Q: What does MS0 give for Cu4PdSr2Sb3 in C222, No. 21?
A: The N(E) within ~0.4 eV of EF is 0.289 states/eV per atom.

Task: estimate the OFR2 result for a neutral vacancy on the Al sublattice in ordered Sc1.5Al0.5N in P63/mmc, No. 194 (48-atom cell).
Answer: N(E) within ~0.4 eV of EF 0.363 states/eV per atom

Q: What does HSE give for neutral interstitial O in Ru2Mg2P in C2/m, No. 12 (30-atom cell)?
A: The N(E) within ~0.4 eV of EF is 0.251 states/eV per atom.

Task: estimate the r2SCAN+rVV10 result for CrTi3N4 in Pmmm, No. 47.
Answer: N(E) within ~0.4 eV of EF 0.400 states/eV per atom, DOS spin polarization near EF 4.98 % and maximum atom-resolved spin moment 2.347 μB